Relaxed structures from a DFT study of Sr on Hf's site next to a vacancy of O in HfO2 (P21/c)

They can include metastable forms and reference structures, such as a clean host or a free molecule. Learned potentials proposed many of the starting structures, and made any amorphous part.

A periodic cell (Hf47O95Sr, charge -2), relaxed in HSE06:
143
Lattice="-4.2489 10.3633 -5.2169 4.2489 10.3633 5.2169 11.0918 -5.1816 -5.2374" pbc="T T T"
Sr 7.911 5.217 -8.996
O 6.075 6.568 -7.861
O 6.506 3.704 -7.688
O 6.693 9.04 -7.742
O 8.459 0.84 -7.028
O 3.334 6.029 -7.026
O 8.476 11.245 -7.038
O 8.555 6.046 -6.855
Hf 5.101 4.974 -6.776
Hf 5.094 10.118 -6.767
Hf 7.287 2.353 -6.329
Hf 2.186 7.539 -6.302
Hf 7.315 7.507 -6.335
O 9.034 3.42 -6.065
O 9.003 -1.706 -6.038
O 3.904 3.458 -6.025
O 3.908 8.63 -6.031
O 9.028 8.653 -6.037
O -1.274 8.729 -5.902
O 10.781 -3.853 -5.471
O 0.662 6.396 -5.352
O 5.736 1.249 -5.346
O 10.851 1.262 -5.346
O 5.734 6.421 -5.305
O 10.894 6.455 -5.318
O 0.634 11.631 -5.341
O 5.711 11.607 -5.347
O 10.855 11.568 -5.348
O 6.23 3.922 -5.109
O 1.093 9.102 -5.095
O 6.213 9.104 -5.127
O -2.154 12.305 -4.455
O 8.04 1.718 -4.41
O 2.933 6.916 -4.41
O 8.016 6.948 -4.371
O 2.922 12.09 -4.42
O 8.019 12.063 -4.441
Hf 9.761 2.801 -4.154
Hf 9.762 7.981 -4.152
Hf -0.453 13.2 -4.157
Hf 9.722 13.155 -4.161
Hf 9.814 -2.437 -4.146
Hf 4.657 2.816 -4.149
Hf 4.655 7.99 -4.147
Hf 4.643 13.163 -4.145
Hf -0.473 8.053 -4.046
Hf 6.888 0.201 -3.695
Hf 11.991 0.214 -3.713
Hf 1.755 5.4 -3.704
Hf 6.871 5.402 -3.711
Hf 11.983 5.405 -3.713
Hf 1.737 10.584 -3.689
Hf 6.861 10.563 -3.714
Hf 11.986 10.575 -3.718
Hf 6.865 15.761 -3.709
O 8.6 -0.896 -3.425
O 3.495 4.337 -3.446
O 8.593 4.324 -3.446
O 3.483 9.508 -3.429
O 8.586 9.492 -3.425
O 3.481 14.683 -3.429
O 8.555 14.672 -3.437
O 10.402 11.627 -2.761
O 5.311 1.331 -2.731
O 10.408 1.329 -2.746
O 0.191 6.518 -2.713
O 5.312 6.532 -2.722
O 10.398 6.507 -2.736
O 0.216 11.732 -2.712
O 5.308 11.696 -2.74
O 5.292 16.883 -2.74
O 5.778 -1.338 -2.487
O 5.794 3.847 -2.514
O 10.876 3.842 -2.521
O 0.674 3.861 -2.503
O 0.74 9.011 -2.473
O 5.789 9.029 -2.51
O 10.897 9.008 -2.515
O 0.693 14.239 -2.484
O 5.78 14.202 -2.507
O 2.504 0.875 -1.805
O 7.616 0.851 -1.809
O 7.601 6.033 -1.796
O 2.514 6.062 -1.819
O 12.705 6.059 -1.84
O 2.511 11.236 -1.807
O 7.614 11.226 -1.821
O 2.521 16.428 -1.789
Hf 4.21 -0.213 -1.502
Hf -0.9 4.961 -1.516
Hf 4.243 4.986 -1.543
Hf 9.329 4.968 -1.54
Hf -0.881 10.122 -1.493
Hf 9.337 10.145 -1.547
Hf 4.22 10.152 -1.539
Hf -0.898 15.325 -1.521
Hf 4.228 15.326 -1.526
Hf 1.341 2.395 -1.075
Hf 6.442 2.373 -1.103
Hf 11.522 2.371 -1.11
Hf 1.339 7.549 -1.079
Hf 6.442 7.56 -1.091
Hf 11.56 7.558 -1.094
Hf 1.327 12.744 -1.082
Hf 6.452 12.739 -1.096
Hf 1.302 17.934 -1.076
O 3.097 3.493 -0.873
O 8.164 3.442 -0.834
O 13.145 3.514 -0.818
O 3.062 8.643 -0.807
O 8.155 8.643 -0.808
O 3.057 13.822 -0.81
O 9.979 6.439 -0.128
O 4.875 6.452 -0.11
O 4.886 11.617 -0.136
O 0.082 19.312 -0.055
O 10.437 3.926 0.101
O 0.236 3.955 0.102
O 5.394 3.953 0.093
O 0.253 9.094 0.131
O 5.368 9.113 0.093
O 10.461 9.106 0.108
O 0.256 14.274 0.12
O 5.368 14.267 0.112
O 2.076 6.914 0.807
O 7.182 6.909 0.801
O 12.29 6.9 0.79
O 2.099 12.072 0.801
O 7.198 12.074 0.795
O 2.031 17.346 0.869
Hf 3.798 7.997 1.082
Hf 8.901 7.99 1.082
Hf 3.8 13.166 1.083
Hf 6.01 5.405 1.532
Hf 6.008 10.58 1.517
O 2.661 4.388 1.783
O 2.608 9.49 1.801
O 7.717 9.467 1.839
O 2.623 14.683 1.793
O 4.451 6.54 2.503
O 4.458 11.691 2.45
O 4.942 9.041 2.682
Hf 3.341 10.147 3.69

A periodic cell (Hf47O95Sr, charge -1, net moment 1 μB), relaxed in HSE06:
143
Lattice="-4.2489 10.3633 -5.2169 4.2489 10.3633 5.2169 11.0918 -5.1816 -5.2374" pbc="T T T"
Sr 7.914 5.208 -8.989
O 6.092 6.559 -7.86
O 6.519 3.702 -7.69
O 6.695 9.037 -7.739
O 8.465 0.836 -7.026
O 3.336 6.022 -7.021
O 8.48 11.244 -7.043
O 8.57 6.043 -6.856
Hf 5.107 4.969 -6.774
Hf 5.1 10.123 -6.771
Hf 7.293 2.352 -6.328
Hf 2.21 7.549 -6.32
Hf 7.315 7.511 -6.331
O 9.053 3.425 -6.109
O 9.009 -1.717 -6.038
O 3.906 3.459 -6.022
O 3.913 8.629 -6.037
O 9.029 8.652 -6.031
O -1.287 8.768 -5.868
O 10.794 -3.864 -5.457
O 10.853 1.263 -5.355
O 5.739 1.248 -5.343
O 5.733 6.421 -5.304
O 0.608 6.451 -5.33
O 10.89 6.45 -5.302
O 0.634 11.623 -5.337
O 5.712 11.608 -5.348
O 10.87 11.565 -5.347
O 6.234 3.92 -5.112
O 1.108 9.102 -5.112
O 6.211 9.1 -5.125
O -2.134 12.272 -4.461
O 8.046 1.726 -4.415
O 2.92 6.911 -4.419
O 8.019 6.945 -4.375
O 2.923 12.09 -4.417
O 8.02 12.058 -4.443
Hf 4.664 2.807 -4.151
Hf 9.763 2.798 -4.16
Hf -0.453 13.202 -4.159
Hf 9.72 13.15 -4.158
Hf 9.817 -2.442 -4.142
Hf -0.392 7.93 -4.127
Hf 4.657 7.982 -4.146
Hf 9.753 7.994 -4.137
Hf 4.649 13.165 -4.148
Hf 6.896 0.199 -3.699
Hf 11.992 0.211 -3.715
Hf 1.782 5.378 -3.69
Hf 6.872 5.4 -3.711
Hf 11.996 5.407 -3.687
Hf 1.751 10.589 -3.7
Hf 6.857 10.564 -3.715
Hf 11.986 10.57 -3.711
Hf 6.87 15.755 -3.709
O 8.603 4.329 -3.46
O 8.607 -0.893 -3.429
O 3.503 4.328 -3.435
O 3.464 9.491 -3.423
O 8.58 9.491 -3.417
O 3.478 14.681 -3.419
O 8.56 14.669 -3.434
O 10.411 1.331 -2.752
O 10.404 11.627 -2.757
O 5.313 1.327 -2.731
O 0.21 6.493 -2.714
O 5.31 6.528 -2.722
O 10.403 6.514 -2.727
O 0.184 11.697 -2.712
O 5.299 11.691 -2.742
O 5.296 16.88 -2.727
O 5.785 -1.339 -2.499
O 0.681 3.85 -2.505
O 5.8 3.843 -2.514
O 10.88 3.842 -2.524
O 0.606 9.014 -2.522
O 5.778 9.028 -2.511
O 10.898 9.015 -2.512
O 0.694 14.226 -2.483
O 5.779 14.199 -2.511
O 2.513 0.882 -1.819
O 7.618 0.85 -1.811
O 7.602 6.033 -1.799
O 2.52 6.065 -1.814
O 12.709 6.056 -1.827
O 2.488 11.225 -1.809
O 7.611 11.23 -1.824
O 2.522 16.438 -1.784
Hf 4.217 -0.207 -1.521
Hf -0.901 4.948 -1.512
Hf 4.253 4.983 -1.534
Hf 9.331 4.969 -1.542
Hf 9.335 10.149 -1.543
Hf 4.218 10.152 -1.537
Hf -0.899 15.324 -1.52
Hf 4.224 15.326 -1.538
Hf -0.845 10.186 -1.419
Hf 1.346 2.387 -1.073
Hf 6.446 2.373 -1.105
Hf 11.527 2.372 -1.112
Hf 1.331 7.545 -1.084
Hf 6.443 7.559 -1.093
Hf 11.557 7.561 -1.087
Hf 6.455 12.739 -1.099
Hf 1.337 12.756 -1.077
Hf 1.295 17.942 -1.076
O 3.094 3.499 -0.862
O 8.164 3.443 -0.834
O 13.152 3.508 -0.816
O 8.152 8.646 -0.805
O 3.035 8.655 -0.812
O 3.06 13.819 -0.815
O 9.978 6.436 -0.122
O 4.874 6.455 -0.109
O 4.882 11.627 -0.137
O 0.086 19.311 -0.046
O 0.241 3.948 0.104
O 10.441 3.925 0.099
O 5.397 3.954 0.095
O 0.255 9.11 0.128
O 5.352 9.115 0.089
O 10.462 9.105 0.106
O 0.256 14.266 0.125
O 5.365 14.299 0.101
O 2.068 6.916 0.793
O 7.183 6.905 0.798
O 12.29 6.902 0.798
O 2.094 12.083 0.806
O 7.196 12.075 0.791
O 2.04 17.361 0.885
Hf 3.792 7.995 1.078
Hf 8.903 7.985 1.079
Hf 3.806 13.166 1.084
Hf 6.008 5.409 1.532
Hf 6.006 10.58 1.515
O 2.659 4.382 1.785
O 2.61 9.488 1.807
O 7.711 9.457 1.841
O 2.631 14.688 1.789
O 4.449 6.537 2.501
O 4.456 11.687 2.453
O 4.943 9.038 2.685
Hf 3.346 10.145 3.698

A periodic cell (Hf47O95Sr), relaxed in HSE06:
143
Lattice="-4.2489 10.3633 -5.2169 4.2489 10.3633 5.2169 11.0918 -5.1816 -5.2374" pbc="T T T"
Sr 7.906 5.209 -9.001
O 6.111 6.557 -7.862
O 6.532 3.706 -7.693
O 6.695 9.042 -7.734
O 8.485 11.256 -7.052
O 8.471 0.841 -7.024
O 3.351 6.018 -7.032
O 8.582 6.047 -6.88
Hf 5.113 4.965 -6.772
Hf 5.104 10.134 -6.773
Hf 7.299 2.358 -6.326
Hf 7.307 7.525 -6.326
Hf 2.245 7.557 -6.347
O 9.05 3.457 -6.134
O 9.017 -1.719 -6.042
O 3.906 3.463 -6.015
O 3.929 8.629 -6.043
O 9.029 8.656 -6.023
O -1.334 8.867 -5.751
O 10.809 -3.869 -5.445
O 10.846 1.269 -5.363
O 0.627 6.432 -5.35
O 5.745 1.25 -5.339
O 5.734 6.425 -5.304
O 10.899 6.473 -5.255
O 0.627 11.617 -5.325
O 5.709 11.611 -5.348
O 10.892 11.572 -5.346
O 6.236 3.92 -5.111
O 1.13 9.08 -5.148
O 6.212 9.099 -5.122
O 8.022 12.049 -4.451
O -2.114 12.248 -4.466
O 8.051 1.737 -4.417
O 2.92 6.902 -4.433
O 8.031 6.933 -4.39
O 2.913 12.084 -4.412
Hf 4.672 2.798 -4.153
Hf 9.761 2.802 -4.163
Hf -0.34 7.812 -4.231
Hf 9.713 13.148 -4.153
Hf -0.455 13.217 -4.152
Hf 4.647 13.162 -4.153
Hf 9.819 -2.441 -4.141
Hf 4.651 7.981 -4.141
Hf 9.745 8.009 -4.119
Hf 6.901 0.199 -3.702
Hf 11.987 0.209 -3.713
Hf 1.816 5.352 -3.681
Hf 6.871 5.401 -3.712
Hf 12.01 5.416 -3.661
Hf 1.728 10.595 -3.71
Hf 6.849 10.568 -3.712
Hf 11.983 10.57 -3.7
Hf 6.876 15.753 -3.717
O 8.611 4.338 -3.468
O 8.612 -0.887 -3.434
O 3.514 4.312 -3.42
O 3.413 9.466 -3.413
O 8.566 9.487 -3.403
O 3.47 14.679 -3.416
O 8.564 14.664 -3.43
O 10.411 1.338 -2.756
O 10.403 11.631 -2.754
O 5.311 1.321 -2.726
O 0.248 6.49 -2.72
O 5.309 6.528 -2.722
O 10.407 6.527 -2.711
O 0.151 11.711 -2.689
O 5.281 11.686 -2.742
O 5.306 16.877 -2.73
O 0.299 9.078 -2.65
O 5.79 -1.337 -2.516
O 0.687 3.846 -2.505
O 5.808 3.841 -2.51
O 10.881 3.849 -2.528
O 5.754 9.032 -2.512
O 10.9 9.03 -2.509
O 0.699 14.242 -2.473
O 5.781 14.192 -2.521
O 2.528 0.902 -1.836
O 7.619 0.852 -1.812
O 7.605 6.045 -1.806
O 2.533 6.072 -1.812
O 12.717 6.062 -1.816
O 2.444 11.206 -1.809
O 7.609 11.239 -1.833
O 2.545 16.478 -1.774
Hf 4.23 15.311 -1.561
Hf 4.222 -0.201 -1.526
Hf -0.901 4.942 -1.514
Hf 4.265 4.982 -1.523
Hf 9.33 4.975 -1.543
Hf 4.2 10.156 -1.538
Hf 9.331 10.157 -1.537
Hf -0.902 15.33 -1.515
Hf -0.839 10.265 -1.326
Hf 1.354 2.386 -1.071
Hf 6.447 2.373 -1.103
Hf 11.527 2.378 -1.113
Hf 1.319 7.534 -1.081
Hf 6.441 7.564 -1.092
Hf 11.553 7.568 -1.081
Hf 6.456 12.737 -1.098
Hf 1.346 12.779 -1.067
Hf 1.283 17.959 -1.073
O 8.16 3.445 -0.833
O 3.089 3.514 -0.845
O 13.151 3.511 -0.813
O 2.994 8.669 -0.818
O 8.137 8.666 -0.789
O 3.066 13.818 -0.821
O 9.978 6.437 -0.119
O 4.872 6.46 -0.106
O 4.877 11.629 -0.138
O 0.078 19.315 -0.037
O 0.244 3.948 0.107
O 10.439 3.925 0.095
O 5.399 3.958 0.102
O 0.265 9.124 0.121
O 5.327 9.115 0.087
O 10.46 9.106 0.102
O 0.253 14.271 0.134
O 5.37 14.298 0.097
O 2.059 6.909 0.764
O 7.186 6.898 0.789
O 12.293 6.905 0.799
O 2.102 12.091 0.811
O 7.206 12.057 0.781
O 2.042 17.398 0.914
Hf 3.785 7.997 1.075
Hf 8.904 7.982 1.078
Hf 3.816 13.166 1.088
Hf 6.007 5.421 1.536
Hf 6.005 10.58 1.518
O 2.654 4.38 1.795
O 2.609 9.483 1.816
O 2.643 14.706 1.779
O 7.686 9.419 1.882
O 4.448 6.546 2.504
O 4.459 11.685 2.457
O 4.942 9.04 2.694
Hf 3.347 10.147 3.705

A periodic cell (Hf47O95Sr, charge +1, net moment 1 μB), relaxed in HSE06:
143
Lattice="-4.2489 10.3633 -5.2169 4.2489 10.3633 5.2169 11.0918 -5.1816 -5.2374" pbc="T T T"
Sr 7.918 5.21 -9.011
O 6.118 6.55 -7.875
O 6.554 3.723 -7.705
O 6.691 9.04 -7.741
O 8.501 11.247 -7.084
O 8.462 0.843 -7.024
O 3.355 6.019 -7.036
O 8.585 6.035 -6.89
Hf 5.115 4.963 -6.775
Hf 5.105 10.127 -6.769
Hf 2.248 7.556 -6.353
Hf 7.291 2.365 -6.323
Hf 7.311 7.518 -6.333
O 9.052 3.452 -6.126
O 9.022 -1.724 -6.048
O 3.905 3.461 -6.008
O 3.93 8.629 -6.043
O 9.027 8.656 -6.023
O -1.345 8.876 -5.728
O 10.86 -3.86 -5.453
O 10.84 1.266 -5.358
O 0.629 6.437 -5.354
O 10.887 11.564 -5.351
O 5.741 1.25 -5.334
O 5.737 6.425 -5.311
O 10.9 6.466 -5.254
O 0.591 11.627 -5.305
O 5.709 11.609 -5.349
O 1.128 9.085 -5.155
O 6.235 3.919 -5.114
O 6.217 9.095 -5.124
O 8.031 12.033 -4.467
O 8.047 1.737 -4.414
O 2.923 6.903 -4.436
O 8.034 6.926 -4.398
O 2.893 12.088 -4.412
O -2.218 12.465 -4.279
Hf 9.754 2.806 -4.159
Hf -0.342 7.808 -4.23
Hf 9.71 13.149 -4.152
Hf 4.647 13.157 -4.154
Hf 9.813 -2.444 -4.144
Hf 4.672 2.794 -4.15
Hf 4.659 7.977 -4.144
Hf 9.743 8.004 -4.118
Hf -0.31 13.239 -4.135
Hf 6.902 0.196 -3.704
Hf 11.952 0.213 -3.722
Hf 1.822 5.363 -3.694
Hf 6.872 5.4 -3.713
Hf 12.01 5.408 -3.658
Hf 1.737 10.576 -3.704
Hf 6.849 10.566 -3.713
Hf 11.976 10.567 -3.701
Hf 6.876 15.748 -3.718
O 8.611 4.34 -3.464
O 8.614 -0.891 -3.438
O 3.505 4.304 -3.412
O 3.417 9.461 -3.412
O 8.564 9.48 -3.4
O 3.475 14.684 -3.421
O 8.561 14.652 -3.424
O 10.413 1.335 -2.756
O 10.401 11.64 -2.752
O 5.305 1.315 -2.713
O 0.25 6.49 -2.719
O 5.307 6.521 -2.725
O 10.412 6.524 -2.708
O 0.295 9.083 -2.655
O 0.147 11.716 -2.697
O 5.276 11.681 -2.743
O 5.309 16.876 -2.732
O 5.789 -1.338 -2.519
O 5.806 3.836 -2.511
O 10.884 3.847 -2.526
O 0.683 3.853 -2.518
O 5.755 9.029 -2.51
O 10.901 9.03 -2.514
O 0.696 14.245 -2.495
O 5.782 14.187 -2.522
O 7.619 0.845 -1.812
O 7.607 6.048 -1.805
O 2.529 6.057 -1.812
O 12.729 6.065 -1.821
O 2.435 11.192 -1.805
O 7.61 11.244 -1.834
O 2.549 16.489 -1.78
O 2.495 0.901 -1.738
Hf 4.238 15.313 -1.566
Hf 4.22 -0.203 -1.518
Hf -0.922 4.956 -1.522
Hf 4.259 4.979 -1.53
Hf 9.332 4.975 -1.541
Hf 4.204 10.153 -1.534
Hf 9.33 10.159 -1.539
Hf -0.902 15.323 -1.505
Hf -0.84 10.252 -1.318
Hf 1.317 2.448 -1.133
Hf 6.462 2.367 -1.117
Hf 11.533 2.373 -1.115
Hf 1.322 7.524 -1.076
Hf 6.445 7.567 -1.098
Hf 11.554 7.566 -1.085
Hf 6.457 12.736 -1.095
Hf 1.349 12.768 -1.059
Hf 1.281 17.957 -1.065
O 8.163 3.437 -0.84
O 3.11 3.474 -0.823
O 13.155 3.509 -0.816
O 2.995 8.658 -0.815
O 8.136 8.678 -0.78
O 3.059 13.82 -0.831
O 9.98 6.44 -0.116
O 4.88 6.461 -0.11
O 4.876 11.629 -0.138
O 0.077 19.317 -0.03
O 10.44 3.919 0.093
O 0.244 3.951 0.086
O 5.425 3.974 0.101
O 0.271 9.112 0.124
O 5.327 9.122 0.097
O 10.468 9.106 0.098
O 0.252 14.269 0.122
O 5.366 14.303 0.092
O 2.073 6.87 0.758
O 7.193 6.918 0.79
O 12.305 6.891 0.79
O 2.103 12.087 0.804
O 7.196 12.058 0.807
O 2.04 17.39 0.911
Hf 3.785 7.991 1.073
Hf 8.913 7.992 1.079
Hf 3.809 13.17 1.069
Hf 6.035 5.454 1.535
Hf 5.998 10.575 1.528
O 2.603 4.264 1.771
O 2.613 9.478 1.817
O 2.639 14.709 1.775
O 7.68 9.431 1.902
O 4.438 6.527 2.498
O 4.465 11.704 2.452
O 4.94 9.035 2.699
Hf 3.349 10.144 3.705

A periodic cell (Hf47O95Sr, charge +2), relaxed in HSE06:
143
Lattice="-4.2489 10.3633 -5.2169 4.2489 10.3633 5.2169 11.0918 -5.1816 -5.2374" pbc="T T T"
O 6.146 6.554 -7.863
O 6.566 3.747 -7.718
O 6.657 9.095 -7.75
O 8.795 6.241 -7.206
O 3.37 6.045 -7.053
O 8.482 11.275 -7.07
O 8.478 0.891 -7.039
Hf 5.113 4.976 -6.778
Hf 5.078 10.152 -6.771
Hf 2.25 7.565 -6.36
Hf 7.286 7.608 -6.375
Hf 7.269 2.375 -6.334
O 8.997 3.613 -6.163
O 9.039 -1.716 -6.033
O 3.886 3.498 -5.97
O 3.923 8.645 -6.025
O 9.001 8.708 -6.001
O -1.372 8.926 -5.66
O 10.838 1.273 -5.372
O 0.636 6.44 -5.368
O 5.742 1.253 -5.334
O 5.745 6.443 -5.313
O 10.916 6.442 -5.267
O 0.562 11.619 -5.267
O 5.702 11.607 -5.349
O 10.897 11.57 -5.344
O 1.126 9.075 -5.15
O 6.223 3.919 -5.106
O 6.236 9.075 -5.144
O 8.121 6.785 -4.579
O 8.065 1.736 -4.456
O 8.036 12.013 -4.477
O 2.937 6.868 -4.431
O 2.912 12.067 -4.422
Hf -0.326 7.787 -4.236
Hf 9.823 -2.428 -4.133
Hf 4.663 2.783 -4.14
Hf 9.755 2.805 -4.147
Hf 4.663 7.954 -4.138
Hf 9.743 7.992 -4.138
Hf 9.693 13.147 -4.149
Hf 4.648 13.161 -4.149
Hf -0.387 13.228 -3.993
Sr -3.11 10.3 -3.877
Hf 6.893 0.206 -3.709
Hf 11.99 0.224 -3.721
Hf 1.829 5.345 -3.699
Hf 6.869 5.399 -3.721
Hf 1.773 10.57 -3.715
Hf 6.853 10.559 -3.715
Hf 11.966 10.566 -3.704
Hf 6.88 15.754 -3.725
Hf 12.014 5.416 -3.643
O 8.592 -0.897 -3.434
O 8.578 4.291 -3.429
O 3.437 9.446 -3.413
O 8.533 9.412 -3.373
O 8.546 14.634 -3.401
O 3.455 14.66 -3.403
O 3.432 4.189 -3.298
O -2.256 12.387 -3.043
O 10.403 1.362 -2.762
O 5.289 1.31 -2.701
O 0.267 6.465 -2.734
O 5.274 6.469 -2.707
O 10.422 6.529 -2.713
O 10.394 11.647 -2.745
O 0.214 11.664 -2.678
O 5.288 11.669 -2.748
O 5.316 16.872 -2.739
O 0.382 9.027 -2.621
O 5.784 -1.33 -2.514
O 5.778 3.834 -2.476
O 0.644 3.854 -2.55
O 10.877 3.867 -2.529
O 5.766 9.002 -2.521
O 10.9 9.04 -2.505
O 0.691 14.22 -2.46
O 5.782 14.185 -2.526
O 7.645 6.116 -1.876
O 7.629 11.26 -1.86
O 7.612 0.879 -1.831
O 2.511 5.984 -1.771
O 12.756 6.094 -1.83
O 2.466 11.184 -1.799
O 2.565 16.501 -1.789
O 2.474 0.907 -1.745
Hf 4.246 15.314 -1.575
Hf 4.208 -0.193 -1.502
Hf 4.218 4.905 -1.462
Hf -0.937 4.974 -1.523
Hf 9.321 4.976 -1.541
Hf 4.221 10.144 -1.538
Hf 9.322 10.142 -1.533
Hf -0.918 15.358 -1.506
Hf -0.703 10.182 -1.33
Hf 1.244 2.454 -1.236
Hf 6.435 2.367 -1.087
Hf 11.516 2.382 -1.114
Hf 1.354 7.499 -1.083
Hf 6.433 7.549 -1.095
Hf 11.557 7.573 -1.083
Hf 6.463 12.731 -1.099
Hf 1.29 17.952 -1.068
Hf 1.367 12.757 -1.049
O 8.119 3.479 -0.807
O 13.122 3.54 -0.801
O 3.017 8.636 -0.827
O 3.057 13.831 -0.826
O 8.106 8.701 -0.745
O 2.985 3.339 -0.622
O -0.123 1.327 -0.192
O 4.874 6.431 -0.103
O 9.993 6.446 -0.122
O 4.885 11.628 -0.146
O 0.044 19.296 -0.055
O 0.284 3.924 0.097
O 10.426 3.92 0.092
O 0.29 9.095 0.125
O 5.33 9.109 0.098
O 10.462 9.103 0.104
O 0.24 14.252 0.135
O 5.37 14.305 0.087
O 5.351 3.929 0.154
O 2.06 6.915 0.769
O 7.204 6.871 0.766
O 12.341 6.871 0.773
O 7.215 12.018 0.784
O 2.108 12.08 0.801
O 2.054 17.379 0.897
Hf 3.795 13.178 1.045
Hf 3.789 7.988 1.077
Hf 8.901 7.991 1.083
Hf 6.024 5.44 1.543
Hf 6.002 10.561 1.521
O 2.686 4.432 1.772
O 2.61 9.473 1.828
O 2.619 14.705 1.782
O 7.656 9.394 1.942
O 4.448 11.701 2.425
O 4.461 6.546 2.513
O 4.936 9.044 2.702
Hf 3.341 10.131 3.696

A periodic cell (Hf47O95Sr, charge +1, net moment 1 μB), relaxed in HSE06:
143
Lattice="-4.2489 10.3633 -5.2169 4.2489 10.3633 5.2169 11.0918 -5.1816 -5.2374" pbc="T T T"
O 6.141 6.557 -7.863
O 6.656 9.094 -7.752
O 6.554 3.742 -7.707
O 8.802 6.268 -7.171
O 8.48 11.266 -7.062
O 8.473 0.881 -7.037
O 3.358 6.049 -7.044
Hf 5.108 4.98 -6.777
Hf 5.075 10.147 -6.77
Hf 7.293 7.609 -6.379
Hf 7.273 2.371 -6.33
Hf 2.22 7.56 -6.334
O 9.005 3.571 -6.116
O 9.039 -1.717 -6.034
O 3.89 3.494 -5.98
O 3.913 8.643 -6.023
O 8.998 8.718 -6
O -1.316 8.807 -5.818
O 10.848 1.259 -5.361
O 5.738 1.254 -5.337
O 5.746 6.442 -5.317
O 10.903 6.412 -5.316
O 0.618 6.463 -5.343
O 0.58 11.63 -5.285
O 5.707 11.606 -5.349
O 10.879 11.564 -5.343
O 6.222 3.923 -5.102
O 1.115 9.101 -5.121
O 6.237 9.079 -5.147
O 8.106 6.802 -4.563
O 8.035 12.026 -4.469
O 8.061 1.725 -4.449
O 2.939 6.879 -4.418
O 2.927 12.078 -4.425
Hf 9.755 2.811 -4.155
Hf 9.754 7.981 -4.154
Hf 9.703 13.149 -4.154
Hf 9.822 -2.428 -4.135
Hf 4.657 2.794 -4.138
Hf -0.374 7.903 -4.147
Hf 4.669 7.957 -4.143
Hf 4.654 13.167 -4.144
Hf -0.387 13.214 -4.001
Sr -3.114 10.302 -3.845
Hf 6.89 0.207 -3.708
Hf 11.993 0.227 -3.721
Hf 1.795 5.373 -3.705
Hf 6.87 5.401 -3.719
Hf 11.999 5.403 -3.677
Hf 1.799 10.568 -3.711
Hf 6.864 10.557 -3.716
Hf 11.97 10.571 -3.713
Hf 6.876 15.758 -3.719
O 8.59 -0.899 -3.432
O 8.571 4.287 -3.42
O 8.551 9.419 -3.386
O 3.488 9.474 -3.426
O 8.55 14.645 -3.409
O 3.468 14.667 -3.407
O 3.429 4.214 -3.317
O -2.248 12.39 -3.03
O 10.404 1.358 -2.758
O 5.295 1.319 -2.71
O 0.233 6.476 -2.726
O 5.277 6.473 -2.708
O 10.42 6.519 -2.73
O 10.396 11.644 -2.749
O 0.258 11.665 -2.696
O 5.308 11.677 -2.746
O 5.307 16.877 -2.735
O 0.641 3.857 -2.55
O 5.781 -1.333 -2.5
O 5.771 3.837 -2.476
O 10.878 3.864 -2.53
O 0.658 8.978 -2.519
O 5.791 8.998 -2.521
O 10.905 9.029 -2.51
O 0.687 14.21 -2.469
O 5.785 14.195 -2.518
O 7.642 6.103 -1.865
O 7.611 0.876 -1.827
O 2.501 5.977 -1.772
O 12.747 6.084 -1.841
O 2.51 11.199 -1.798
O 7.631 11.25 -1.848
O 2.539 16.455 -1.79
O 2.462 0.889 -1.726
Hf 4.241 15.33 -1.552
Hf 4.208 -0.196 -1.503
Hf 4.208 4.906 -1.47
Hf -0.933 4.979 -1.522
Hf 9.325 4.973 -1.542
Hf 4.24 10.142 -1.538
Hf 9.331 10.136 -1.538
Hf -0.912 15.353 -1.511
Hf -0.699 10.109 -1.442
Hf 1.235 2.451 -1.238
Hf 6.437 2.369 -1.089
Hf 11.517 2.378 -1.116
Hf 1.37 7.507 -1.075
Hf 6.437 7.546 -1.095
Hf 11.564 7.565 -1.092
Hf 1.359 12.734 -1.059
Hf 6.464 12.735 -1.1
Hf 1.302 17.939 -1.074
O 8.127 3.479 -0.806
O 13.13 3.533 -0.808
O 3.063 8.619 -0.824
O 8.127 8.677 -0.765
O 3.056 13.826 -0.826
O 2.984 3.333 -0.634
O -0.14 1.332 -0.202
O 4.879 6.425 -0.107
O 9.995 6.446 -0.124
O 4.891 11.627 -0.145
O 0.058 19.297 -0.063
O 0.287 3.918 0.098
O 5.349 3.925 0.149
O 10.433 3.922 0.094
O 0.285 9.077 0.121
O 5.358 9.111 0.097
O 10.468 9.104 0.105
O 0.247 14.247 0.126
O 5.365 14.31 0.09
O 2.073 6.921 0.798
O 7.199 6.885 0.782
O 12.338 6.872 0.772
O 7.203 12.045 0.795
O 2.097 12.077 0.799
O 2.043 17.37 0.887
Hf 3.786 13.179 1.041
Hf 3.801 7.989 1.08
Hf 8.904 7.996 1.082
Hf 6.027 5.428 1.539
Hf 6.006 10.564 1.517
O 2.688 4.428 1.763
O 2.615 9.48 1.814
O 2.615 14.699 1.783
O 7.69 9.446 1.888
O 4.446 11.704 2.423
O 4.463 6.539 2.508
O 4.939 9.043 2.69
Hf 3.341 10.129 3.688
